formula; case; functional; remark; result
a-InGaZnO₄ obtained at a quenching rate of 270 K ps⁻¹; O atom (bonded to 2 In and 2 Zn at 1.94 to 2.20 Å), defect-free, quenched sample 4; r2SCAN with semicore states; "such values missed their lab check; a learned potential made the glass; the sign means little, as η is near 1"; C_Q (e²qQ/h) of ¹⁷O -2.61 MHz
amorphous 5:1:3 indium-gallium-zinc oxide; "O atom (bonded to 2 In, 1 Ga and 1 Zn; to 2 In and 1 Ga without the defect; 2.87 Å from the defect) at an O vacancy holding two H (charge 0; as two H on metals; the missing O was bonded to 3 In and 1 Ga; nearest metals Ga at 1.9 Å, In at 2.3 Å, In at 2.3 Å, In at 2.4 Å and In at 3.5 Å)"; LAK on r2SCAN geometries; "such values missed their lab check; a learned potential made the glass"; C_Q (e²qQ/h) of ¹⁷O 3.11 MHz
amorphous 2:1:2 indium-gallium-zinc oxide; "O atom (bonded to 2 In and 1 Ga; 3.15 Å from the defect) at an O vacancy (charge +2; the missing O was bonded to 2 In, 1 Ga and 1 Zn; nearest metals Zn at 2.0 Å, Ga at 2.4 Å, In at 2.4 Å, In at 2.4 Å and Zn at 3.2 Å)"; HSE06 on r2SCAN geometries; "such values missed their lab check; a learned potential made the glass; includes a lasting rearrangement of the glass"; C_Q (e²qQ/h) of ¹⁷O 5.57 MHz
amorphous 1:1:2 indium-gallium-zinc oxide; "O atom (bonded to 1 Ga and 3 Zn; 3.73 Å from the defect) at an O vacancy (charge +2; the missing O was bonded to 2 In and 2 Zn; nearest metals In at 2.0 Å, Zn at 2.4 Å, In at 2.5 Å, Zn at 3.2 Å and Zn at 3.3 Å)"; LAK on r2SCAN geometries; "such values missed their lab check; a learned potential made the glass; includes a lasting rearrangement of the glass; the sign means little, as η is near 1"; C_Q (e²qQ/h) of ¹⁷O -2.88 MHz
amorphous 2:1:3 indium-gallium-zinc oxide; "O atom (bonded to 3 In and 1 Zn; 3.10 Å from the defect) at an O vacancy (charge 0; the missing O was bonded to 1 In, 1 Ga and 2 Zn; nearest metals Ga at 1.7 Å, In at 1.9 Å, Zn at 2.0 Å, Zn at 2.6 Å and Ga at 2.8 Å)"; DFT-r2SCAN; "such values missed their lab check; a learned potential made the glass; it may ionize in a larger cell"; "C_Q (e²qQ/h) of ¹⁷O 2.87 MHz; asymmetry parameter of the nuclear quadrupole interaction 0.63"
amorphous In-Ga-Zn oxide (In:Ga:Zn = 3:1:2); O atom (bonded to 1 In, 1 Ga and 2 Zn at 1.90 to 2.17 Å), defect-free, quenched sample 2; r2SCAN with semicore states; "such values missed their lab check; a learned potential made the glass"; C_Q (e²qQ/h) of ¹⁷O -3.04 MHz
amorphous 4:2:3 indium-gallium-zinc oxide; "O atom (bonded to 3 In; to 4 In without the defect; 2.59 Å from the defect) at interstitial H (charge -1; as a hydroxyl; nearest metals Zn at 2.4 Å, In at 2.6 Å, In at 2.6 Å, In at 3.0 Å and In at 3.0 Å)"; LAK on r2SCAN geometries; "such values missed their lab check; a learned potential made the glass; it may ionize in a larger cell; metals trap two of the electrons, and in HSE06 such forms are almost never as stable as charge +1; includes a lasting rearrangement of the glass"; C_Q (e²qQ/h) of ¹⁷O 4.21 MHz
amorphous In-Ga-Zn oxide (In:Ga:Zn = 1:1:4); O atom (bonded to 2 In, 1 Ga and 1 Zn at 1.91 to 2.30 Å), defect-free, quenched sample 4; LAK on r2SCAN geometries; "such values missed their lab check; a learned potential made the glass; the sign means little, as η is near 1"; C_Q (e²qQ/h) of ¹⁷O -2.59 MHz
amorphous In-Ga-Zn oxide (In:Ga:Zn = 2:1:1); O atom (bonded to 1 In, 1 Ga and 2 Zn at 1.88 to 2.23 Å), defect-free, quenched sample 5; DFT-r2SCAN; "such values missed their lab check; a learned potential made the glass; the sign means little, as η is near 1"; "C_Q (e²qQ/h) of ¹⁷O 1.24 MHz; asymmetry parameter of the nuclear quadrupole interaction 0.92"
amorphous oxide of Ga and Zn in the atomic ratio 1:1; "O atom (bonded to 2 Ga and 1 Zn; 3.84 Å from the defect) at an O vacancy holding two H (charge 0; as two H on metals; the missing O was bonded to 2 Ga and 1 Zn; nearest metals Ga at 1.8 Å, Zn at 1.9 Å, Ga at 2.2 Å, Zn at 3.2 Å and Ga at 3.2 Å)"; HSE06 on r2SCAN geometries; "such values missed their lab check; a learned potential made the glass; the sign means little, as η is near 1"; C_Q (e²qQ/h) of ¹⁷O -3.60 MHz
amorphous-phase Ga₂O₃; "O atom (bonded to 3 Ga; 3.81 Å from the defect) (the lower in coupling of 2 such) at interstitial H (charge +1; as a hydroxyl; nearest metals Ga at 2.3 Å, Ga at 2.4 Å, Ga at 2.5 Å, Ga at 2.7 Å and Ga at 3.1 Å)"; HSE06 on r2SCAN geometries; "such values missed their lab check; a learned potential made the glass"; C_Q (e²qQ/h) of ¹⁷O -3.82 MHz
amorphous 3:1:1 indium-gallium-zinc oxide; "O atom (neighbours In at 2.01 Å (which has 5 O), In at 2.08 Å (6 O), In at 2.16 Å (5 O); 2.69 Å from the defect) at an O vacancy (charge +2; the missing O was bonded to 2 In and 2 Zn; nearest metals Zn at 2.2 Å, In at 2.4 Å, In at 2.5 Å, Zn at 2.7 Å and Ga at 3.4 Å)"; HSE06 on r2SCAN geometries; "such values missed their lab check; a learned potential made the glass"; "C_Q (e²qQ/h) of ¹⁷O 5.11 MHz; asymmetry parameter of the nuclear quadrupole interaction 0.52"
amorphous In2O3; "O atom (bonded to 4 In; 3.58 Å from the defect) at interstitial H (charge +1; as a hydroxyl; nearest metals In at 2.9 Å, In at 2.9 Å, In at 2.9 Å, In at 3.1 Å and In at 3.1 Å)"; DFT-r2SCAN; "such values missed their lab check; a learned potential made the glass"; "C_Q (e²qQ/h) of ¹⁷O -1.98 MHz; asymmetry parameter of the nuclear quadrupole interaction 0.56"
amorphous oxide of In and Ga in the atomic ratio 1:2; "O atom (bonded to 3 Ga; 3.86 Å from the defect) (the lower in coupling of 2 such) at interstitial H (charge -1; as H on metal; nearest metals Ga at 1.5 Å, In at 3.0 Å, In at 3.0 Å, Ga at 3.1 Å and Ga at 3.2 Å)"; LAK on r2SCAN geometries; "such values missed their lab check; a learned potential made the glass; usually not the lowest form at this charge"; C_Q (e²qQ/h) of ¹⁷O 3.39 MHz
amorphous 2:2:1 indium-gallium-zinc oxide; O atom (bonded to 1 In and 2 Ga at 1.83 to 2.33 Å), defect-free, quenched sample 2; HSE06 on r2SCAN geometries; "such values missed their lab check; a learned potential made the glass"; C_Q (e²qQ/h) of ¹⁷O -4.90 MHz
amorphous oxide of In and Ga in the atomic ratio 2:1; "O atom (bonded to 1 In and 2 Ga; 3.05 Å from the defect) at an O vacancy (charge +2; the missing O was bonded to 3 In and 1 Ga; nearest metals In at 2.1 Å, Ga at 2.1 Å, In at 2.4 Å, In at 2.7 Å and Ga at 3.1 Å)"; HSE06 on r2SCAN geometries; "such values missed their lab check; a learned potential made the glass"; C_Q (e²qQ/h) of ¹⁷O 4.18 MHz